Calculated properties

monoclinic PbSn$_2$GeTe$_4$ [Cm], temperature: 600, bands: hse06, carriers: electrons, doping: 19 | strained cells' levels (r²SCAN, without spin-orbit coupling) | conduction-band deformation potential 3.4 eV
tetragonal Ba$_4$PtP$_2$ [I-42d], temperature: 600, bands: hse06, carriers: electrons, doping: 19 | strained cells' levels (r²SCAN, without spin-orbit coupling) | conduction-band deformation potential 2.3 eV
Ba2AuP [Fm-3m], temperature: 600, bands: hse06, carriers: electrons, doping: 19 | strained cells' levels (r²SCAN, without spin-orbit coupling) | conduction-band deformation potential 3.2 eV
rhombohedral ordered Sn$_{0.25}$Ge$_{0.75}$Se [R3m], temperature: 900, bands: hse06, carriers: electrons, doping: 19 | strained cells' levels (r²SCAN, without spin-orbit coupling) | conduction-band deformation potential 2.7 eV
orthorhombic MgIn$_2$SnO$_6$ [Ibca], temperature: 300, bands: hse06, carriers: electrons, doping: 19 | strained cells' levels (r²SCAN, without spin-orbit coupling) | conduction-band deformation potential 5.3 eV
trigonal LuCuTe$_2$ [P3m1], temperature: 900, bands: hse06, carriers: electrons, doping: 19 | strained cells' levels (r²SCAN, without spin-orbit coupling) | conduction-band deformation potential 1.1 eV
orthorhombic Sn$_3$Te$_2$Se [Pnma] | strained cells' levels (r²SCAN, without spin-orbit coupling) | conduction-band deformation potential 3.5 eV
rock-salt calcium polonide, temperature: 300, bands: hse06, carriers: electrons, doping: 19 | strained cells' levels (r²SCAN, without spin-orbit coupling) | conduction-band deformation potential 3.1 eV
tetragonal Sr$_4$Bi$_2$Te [I-42d], temperature: 600, bands: hse06, carriers: electrons, doping: 19 | strained cells' levels (r²SCAN, without spin-orbit coupling) | conduction-band deformation potential 2.1 eV
trigonal Te$_4$S [P3$_2$21], temperature: 300, bands: hse06, carriers: electrons, doping: 19 | strained cells' levels (r²SCAN, without spin-orbit coupling) | conduction-band deformation potential 2.0 eV
monoclinic AgScTe$_2$ [C2/m] | strained cells' levels (r²SCAN, without spin-orbit coupling) | conduction-band deformation potential 1.2 eV
AgGaAl2Sb2Te2 [P-4m2], temperature: 900, bands: hse06, carriers: electrons, doping: 19 | strained cells' levels (r²SCAN, without spin-orbit coupling) | conduction-band deformation potential 4.3 eV
monoclinic ZnSb$_2$ [P2$_1$/c], temperature: 900, bands: hse06, carriers: electrons, doping: 19 | strained cells' levels (r²SCAN, without spin-orbit coupling) | conduction-band deformation potential 2.4 eV
hexagonal Ba$_3$MgTe$_2$S$_3$ [P-62m], temperature: 600, bands: hse06, carriers: electrons, doping: 19 | strained cells' levels (r²SCAN, without spin-orbit coupling) | conduction-band deformation potential 3.4 eV
tetragonal In$_4$Ga$_4$GeSiTe$_8$ [P-4], temperature: 600, bands: hse06, carriers: electrons, doping: 19 | strained cells' levels (r²SCAN, without spin-orbit coupling) | conduction-band deformation potential 4.8 eV
rhombohedral ordered Sn$_{0.5}$Ge$_{0.5}$Te [R3m] | strained cells' levels (r²SCAN, without spin-orbit coupling) | conduction-band deformation potential 2.4 eV